Computed values

K6TaNbO16 [C2]; PBE; mean bond length between the K site and its 4 nearest neighbours 2.751 Å